Simulation summary

crystal, space group, case, functional, result
K3AuO2, #72, -, SevenNet-l3i5 (machine-learned potential), lowest q = 0 optical phonon frequency ν_opt (minus sign if imaginary) 28.02 cm-1
LiNi2Sb, #225, -, SevenNet-0 (machine-learned potential), lowest q = 0 optical phonon frequency ν_opt (minus sign if imaginary) 131.3 cm-1
AgInTe2, #121, "+1% biaxial strain parallel to (110), zero out-of-plane strain", DFT (PBEsol), lowest q = 0 optical phonon frequency ν_opt (minus sign if imaginary) 29.30 cm-1
Ba4SeS2Te, Pmmm, "+1.5% uniaxial strain along [001], other dimensions held", DFT (PBEsol), "lowest q = 0 optical phonon frequency ν_opt (minus sign if imaginary) 37.03 cm-1; orientationally averaged electronic relative permittivity εr,∞ 5.430; long-wavelength index of refraction (isotropic average) 2.330"
TaSc2Ru3, #123, constrained to the TaTi2Ru3 lattice, DFT (PBEsol), lowest q = 0 optical phonon frequency ν_opt (minus sign if imaginary) 97.06 cm-1
TaCoRh2, #123, -, DFT (PBEsol), lowest q = 0 optical phonon frequency ν_opt (minus sign if imaginary) 132.8 cm-1
ZrMoN, #129, at p = 12 GPa, DFT (PBEsol), lowest q = 0 optical phonon frequency ν_opt (minus sign if imaginary) 140.0 cm-1
NaFeO6Cl, #149, -, DFT (PBEsol), lowest q = 0 optical phonon frequency ν_opt (minus sign if imaginary) 146.4 cm-1
K2HgPbO4, #10, -, HISS+SOC, lowest q = 0 optical phonon frequency ν_opt (minus sign if imaginary) 45.00 cm-1
Ag2Au, I4/mmm, -, DFT-LDA, lowest q = 0 optical phonon frequency ν_opt (minus sign if imaginary) 92.42 cm-1
Cd3ZnS3Te, #156, -, BEEF-vdW, lowest q = 0 optical phonon frequency ν_opt (minus sign if imaginary) 23.18 cm-1
Ca6ZrSe8, #225, "biaxial ε∥ = -1.2%, (111) plane", r2SCAN meta-GGA, "lowest q = 0 optical phonon frequency ν_opt (minus sign if imaginary) 76.87 cm-1; orientationally averaged electronic relative permittivity εr,∞ 5.405; long-wavelength index of refraction (isotropic average) 2.325"